## Zr3C2(11-20) (R-3m), t_film = 6.6 Å
DFT (LDA) results
DOS near EF (about ±0.2 eV): 0.838 states/eV per atom

## Rh2MgSi(001) (Cmcm), t_film = 14.0 Å
r²SCAN+rVV10 results
DOS near EF (about ±0.2 eV): 0.457 states/eV per atom

## Mo3V5(110) (P4/mmm), t_film = 6.4 Å
DFT-HSE06 results
remark: doubtful
DOS near EF (about ±0.2 eV): 0.812 states/eV per atom

## AuPtLaSi2(100) (P4/nmm), t_film = 12.9 Å
DFT-PBEsol results
DOS near EF (about ±0.2 eV): 0.488 states/eV per atom